HSE06 on r2SCAN geometries predicts that an O atom (bonded to 2 Ga and 2 Zn; 3.20 Å from the defect) at interstitial H (charge +1; as a hydroxyl; nearest metals Zn at 2.3 Å, Zn at 2.5 Å, Zn at 2.5 Å, Zn at 2.6 Å and Ga at 2.8 Å) in amorphous In-Ga-Zn oxide (In:Ga:Zn = 2:1:3) (remark: such values missed their lab check; a learned potential made the glass; the sign means little, as η is near 1) has a quadrupole coupling C_Q of ¹⁷O of -2.84 MHz.
HSE06 on r2SCAN geometries gives an O atom (bonded to 2 Ga and 1 Zn; 2.12 Å from the defect) at an O vacancy holding two H (charge +2; as one H on metal and a hydroxyl; the missing O was bonded to 2 In and 1 Zn; nearest metals In at 1.8 Å, Zn at 2.5 Å, Zn at 2.7 Å, In at 2.8 Å and Zn at 3.2 Å) in amorphous mixed oxide of indium, gallium and zinc in the atomic proportions 2:1:2 (remark: such values missed their lab check; a learned potential made the glass; the structure isn't a minimum in HSE06; includes a lasting rearrangement of the glass) a quadrupole coupling C_Q of ¹⁷O of 4.72 MHz.